We ran PBEsol on the band of the symmetric N-C stretch of CH3 bonded to N (one mode per cell) at the reacting site after the step SiMe3(NMe2) → SiMe3* + NMe2* on clean Ge(100)-p(2×2) with buckled dimers (cell area 1.3 nm²) (remark: not checked against measurements; the product may have lower forms; rough, from few k-points) and found that its sum of the two in-plane components of the infrared intensity per cell is 150 km/mol. When a surface Ru atom (bonded to 3 H and 9 Ru, and to C of the adsorbate; level with the adsorbate-free surface's top heavy atom) beside intact adsorbed C2H2 on Ru(0001) surface with a monolayer of hydrogen adsorbed at fcc hollow sites (surface coverage 0.99 nm⁻²) is calculated with r2SCAN ΔSCF on r2SCAN+rVV10 geometries (remark: at best metastable, as a reacted form is lower; a bond of the surface opens), the Ru 3d5/2 core-level binding energy relative to E<sub>F</sub> (calibrated against one experimental peak) is 279.81 eV, the binding energy offset of the ruthenium 3d5/2 photoemission peak from the substrate's own peak is -0.19 eV, the ΔBE_initial(Ru 3d5/2) vs. substrate peak is -0.10 eV and the Ru 3d5/2 core-level shift from the substrate line (final-state part only) is -0.09 eV. We ran r2SCAN + T-matrix and Boltzmann transport on a vacancy on Te's site in ZnTe (F-43m) (charge +2, no free-carrier scattering, 1e20 defects/cm³) (remark: this method missed its lab check on dopants that give free carriers; the defect's scattering is probably a little low; a lower structure may have been missed; this charge state may not be the stable one) and found that its average inverse relaxation time for phonon-defect scattering at 0.5 THz is 1.2 ns⁻¹, its average inverse relaxation time for phonon-defect scattering at 1 THz is 33 ns⁻¹, its average inverse relaxation time for phonon-defect scattering at 1.5 THz is 100 ns⁻¹ and its average inverse relaxation time for phonon-defect scattering at 2 THz is 100 ns⁻¹. When AlH(CH<sub>3</sub>)<sub>2</sub>* ⟶ AlH(CH<sub>3</sub>)* + CH<sub>3</sub>* on Al/Rh-terminated RhAl(110) with a PF<sub>3</sub> areal density of 3.0 per nm² (surface cell area 1.01 nm²) is calculated with harmonic transition-state theory on optB88-vdW//rev-vdW-DF2 (remark: the same calculation in rev-vdW-DF2 missed its lab check on clean surfaces' barriers; the layer rearranges into a higher form than its reference, and a lower one may exist), the log10(k<sub>1</sub>/s⁻¹), forward step, T = 200 °C is 9.3, the log10(k<sub>1</sub>/s⁻¹), forward step, T = 300 °C is 9.9, the log10(k<sub>1</sub>/s⁻¹), forward step, T = 400 °C is 10.3 and the log10 γ (reaction probability per gas-phase collision with the surface, no blocking by the layer, 300 °C) is 0.0. When an ordered monolayer of the thiol C11H22S (R-SH → RS* + ½ H2, R = undec-10-enyl) on bare Ta(110) substrate (coverage 3.72 molecules nm⁻², 2 per surface cell) is calculated with r2SCAN+rVV10 on rev-vdW-DF2 geometries (remark: not checked against measurements), the ΔE<sub>rxn</sub> per molecule (vs uncoated surface + gas, negative if favourable) is -3.93 eV and the work function of the bare surface is 5.00 eV. We ran RPBE//rev-vdW-DF2 on the reaction SiHI3* → SiHI2* + I* on Sc/Si-terminated ScSi(010) (axes c < a < b) (remark: it probably has a faster way to split; no saddle, as the path falls straight to the products; a reactant or product has no intact minimum) and found that its top of the proposed energy profile, with the gas-phase reactant as the zero of energy is -2.92 eV. We ran rev-vdW-DF2 on Mo((CH3)3CNH2)((CH3)3CN)(NH) adsorbed on Mo/N-terminated β-Mo2N(001) and found that its q<sub>Bader</sub>(ads) is -0.66 e. We ran harmonic transition-state theory on rev-vdW-DF2 on the reaction NiCp2* → Ni(cyclo[CCHCHCHCH])(Cp)* + H* on Ni/Si-terminated NiSi(111) precovered with 3.9 I per nm² (surface cell area 1.54 nm²) (remark: this method missed its lab check on clean surfaces' barriers; may be too fast, as any rise to the separated fragments isn't counted) and found that its log10(k<sub>1</sub>/s⁻¹), forward step, T = 200 °C is 4.5, its log10(k<sub>1</sub>/s⁻¹), forward step, T = 300 °C is 6.2 and its log10(k<sub>1</sub>/s⁻¹), forward step, T = 400 °C is 7.3. We ran ωB97M-V/SMD//B3LYP-D4 on aqueous Si–N bond cleavage in Si(NH<sub>2</sub>)(OH)<sub>2</sub>-N(SiH<sub>3</sub>)<sub>2</sub> (Si3N4 cluster model) by H2O with the assistance of NH<sub>3</sub> (1 M etchant, 3 more waters treated explicitly, associative channel) (remark: this method missed its lab check; ωB97M-V's Si-N barriers are far below those from measured etch rates) and found that its ΔG‡ at 25 °C (maximum rise in G from the reactants or any prior minimum) is 68.0 kJ/mol, its common logarithm of the transition-state theory (TST) rate per bond per second in 1 molar etchant at 25 °C is 0.9 and its log k<sub>2</sub> (Eyring, per bond, k<sub>2</sub> in M⁻¹ s⁻¹, 25 °C, infinite dilution) is 0.9. We ran transition-state theory with Eckart tunneling on ωB97M-V//ωB97X-D3(BJ) on the gas-phase reaction Ir(EtCp)(CO)2 + OH → Ir(cyclo[C(CHCH<sub>3</sub>)CHCHCHCH])(CO)<sub>2</sub> + H<sub>2</sub>O (remark: not checked against measurements; overstated, as the saddle lies below the reactants) and found that its log10 of the reaction efficiency k/k<sub>coll</sub> at 100 °C in the high-pressure limit is -2.6, its log10 of the reaction efficiency k/k<sub>coll</sub> at 200 °C in the high-pressure limit is -2.9, its log10 of the reaction efficiency k/k<sub>coll</sub> at 300 °C in the high-pressure limit is -3.1 and its log10 of the reaction efficiency k/k<sub>coll</sub> at 400 °C in the high-pressure limit is -3.3. When the etch step *In + *AsH2 + HF(g) → *In-F + AsH3(g) (HF turning AsH2 into AsH3, with its F going to In; once the site has reacted with 2 HF) on clean (110) facet of In<sub>0.5</sub>Ga<sub>0.5</sub>As (1.46 nm² surface cell) is calculated with r2SCAN+rVV10 (remark: the alloy is an ordered stand-in), the length of the newly formed In–F bond in the product is 2.14 Å. When the recoil ejection of I from the surface of clean Cu(111) + 4.6 I/nm² (outermost surface I, 3-fold coordinated to Cu, one run after a 3.092 eV kick straight out along the normal, lateral cell area 0.66 nm², 0 K) is calculated with r2SCAN molecular dynamics, the I rise (t = 24.76 fs) is 0.52 Å, the I rise (t = 53.92 fs) is 1.05 Å, the I rise (t = 88.66 fs) is 1.57 Å, the I rise (t = 124.53 fs) is 2.00 Å, the I rise (t = 178.34 fs) is 2.51 Å and the I rise (t = 250.08 fs) is 3.04 Å. We ran LAK on r2SCAN geometries on an O atom (bonded to 2 In and 1 Zn; 2.66 Å from the defect) at an O vacancy holding two H (charge 0; as two H on metals; the missing O was bonded to 3 In; nearest metals In at 2.0 Å, In at 2.3 Å, In at 2.5 Å, Zn at 2.9 Å and In at 3.4 Å) in amorphous In-Zn-O with In:Zn = 5:1 (remark: such values missed their lab check; a learned potential made the glass) and found that its ¹⁷O quadrupole coupling C_Q (eQV_zz/h) is 4.34 MHz. We ran r2SCAN+rVV10 on the reaction O-Ni(acac)* + NH3 → O-Ni(NH2)* + Hacac (co-reactant's ligand exchange; following O-H* + Ni(acac)2 → O-Ni(acac)* + Hacac; the grafted Ni is bonded to one O and one OH of the surface) on α-cristobalite SiO<sub>2</sub>(101) with 4.9 single Si-OH groups per nm² (1.63 nm² surface cell) (remark: not checked against measurements) and found that its energy of adsorption before reaction, with negative values for bound states is -1.09 eV and its ΔE<sub>rxn</sub> from the separated reactants to the separated products, at the most favourable site found is 1.45 eV. When a 3-atom Bi cluster on bare Si(100), with buckled dimers (p(2×2)) (lowest form found, unreacted with the surface) is calculated with rev-vdW-DF2 (remark: the same calculation in r2SCAN+rVV10 missed its lab check), the energy released per atom when isolated adatoms aggregate into the cluster (positive if exothermic) is 0.59 eV, the energy required to detach a single atom from the cluster onto the bare surface as an isolated adatom is 0.20 eV and the E<sub>b</sub> = (E<sub>slab</sub> + n E<sub>atom</sub> − E<sub>cluster</sub>/slab)/n is 3.34 eV. When Si–O bond cleavage in Si(OH)<sub>2</sub>F-OSi(OH)<sub>3</sub> (a cluster model of SiO<sub>2</sub>) by H<sub>3</sub>PO<sub>4</sub> in aqueous solution (+1 explicit H2O, [etchant] = 1 M, associative route) is calculated with PBE0-D3(BJ)/SMD//B3LYP-D4 (remark: this method missed its lab check; the change with temperature is unreliable), the common logarithm of the transition-state theory (TST) rate per bond per second in 1 molar etchant at 80 °C is 3.4 and the common logarithm of the transition-state theory (TST) rate per bond per second in 1 molar etchant at 160 °C is 3.2. We ran TASK on V_W near the a-HfO<sub>2</sub>/1L-WSe<sub>2</sub> interface (3.2 Å into monolayer WSe<sub>2</sub> from interface 1, site bonded to 6 Se) (remark: one site in one model; a metastable level in HSE06; the carrier is trapped on other atoms nearby; not converged with the cell's size; the same calculation in HSE06 missed its lab check) and found that its trap energy above the valence band of 1L WSe<sub>2</sub>, -2/-3 transition is 1.24 eV. When an O atom (bonded to 3 Ga and 1 Zn at 1.83 to 2.24 Å) in amorphous In-Ga-Zn oxide (In:Ga:Zn = 1:4:1) (defect-free, quenched sample 8) is calculated with r2SCAN (remark: such values missed their lab check; a learned potential made the glass), the ¹⁷O quadrupole coupling C_Q (eQV_zz/h) is -2.86 MHz and the EFG asymmetry parameter η is 0.84. We ran r2SCAN on an extra Hf atom in amorphous TiN (relaxed from the largest voids, mean over sites) (remark: this method missed its lab check; a learned potential made the glass; single hops understate the barrier to diffusion) and found that its min E<sub>m</sub> (single hop) is 1.76 eV. When a Ga atom (neighbours O at 1.83, 1.87 and 1.87 Å; H at 1.69 Å; nearest metal Ga at 2.99 Å; 1.69 Å from the defect) at an O vacancy holding one H (charge +1; as H on metal; the missing O was bonded to 3 Ga; nearest metals Ga at 1.7 Å, Ga at 1.9 Å, Ga at 2.8 Å, Ga at 2.9 Å and Ga at 3.2 Å) in non-crystalline Ga<sub>2</sub>O<sub>3</sub> is calculated with LAK on r2SCAN geometries (remark: such values missed their lab check; a learned potential made the glass; the sign means little, as η is near 1), the C_Q (e²qQ/h) of ⁷¹Ga is -10.4 MHz and the EFG asymmetry parameter η is 0.93. When Cu on Zr's site in monoclinic ZrO2 (P21/c) (net spin 0 μB at charge -1 and 1 μB at charge -2) is calculated with HSE06 + one-dimensional multiphonon theory (remark: the spin is unsure; the host also self-traps holes; other routes probably dominate; such values missed their lab check badly, and real capture can be far faster), the σ<sub>p</sub>(T = 300 K) for direct multiphonon capture of a hole at a defect of charge -2 is 1.2e-15 cm², the σ<sub>p</sub>(T = 150 K) for direct multiphonon capture of a hole at a defect of charge -2 is 2.1e-15 cm², the σ<sub>p</sub>(T = 450 K) for direct multiphonon capture of a hole at a defect of charge -2 is 8.7e-16 cm², the hole capture coefficient C<sub>p</sub> at room temperature by direct multiphonon capture, initial charge state -2 is 7.7e-09 cm³/s and the activation energy of the hole capture cross section near 300 K for charge state -2 is -0.02 eV. When Mg solute at the Ir Σ5(310)[001] STGB (fcc) (substituted for Ir, areal solute concentration 1.07 atoms/nm²) is calculated with LAK + Landauer transport (remark: the same calculation in r2SCAN missed its lab check on pure metals' clean boundaries; may not be converged), the impurity-induced excess boundary resistance (resistance × area) is -0.016 fΩ m², the resistance-area product is 0.804 fΩ m², the average electron reflection coefficient is 61.8 % and the G/A (Landauer) is 0.7690 ×10¹⁵ S/m². We ran LAK with a full core hole on r2SCAN geometries on an O atom (neighbours Zn at 1.90 Å (which has 4 O), Zn at 1.95 Å (4 O), In at 2.09 Å (5 O), Zn at 2.09 Å (5 O); 3.29 Å from the defect) at an O vacancy (charge 0; the missing O was bonded to 1 In, 1 Ga and 1 Zn; nearest metals Ga at 1.6 Å, In at 2.4 Å, Zn at 2.5 Å, Zn at 2.8 Å and In at 3.0 Å) in a-InGaZnO<sub>4</sub> (cooling rate 270 K/ps) (broadening of 1 eV, energy axis shifted so the ZnO peak matches experiment) (remark: such values missed their lab check; a learned potential made the glass; it may ionize in a larger cell) and found that its O K-edge XANES onset energy at σ = 0.25 Mb is 531.63 eV, its normalized first moment of the O K-edge XAS spectrum over 528–548 eV is 538.93 eV, its energy of the 1st of 4 peaks in the oxygen K-edge X-ray absorption spectrum is 534.3 eV, its energy of the 2nd of 4 maxima in the oxygen K-edge X-ray absorption spectrum is 536.1 eV, its energy of the 3rd of 4 peaks in the O K-edge XAS spectrum is 539.3 eV and its O K-edge XANES peak energy (peak 4 of 4) is 545.2 eV. When a 3-atom Ni cluster on θ-TaN(0001) with a full layer of NH in the sites of the next N (most stable configuration found, no reaction with the surface) is calculated with PBEsol (remark: the same calculation in r2SCAN+rVV10 missed its lab check; a much lower form counts as reacted only by a slightly stretched bond; rests on an intact structure that is metastable against reacting with the surface; an idealized termination), the energy required to detach a single atom from the cluster onto the bare surface as an isolated adatom is 2.67 eV.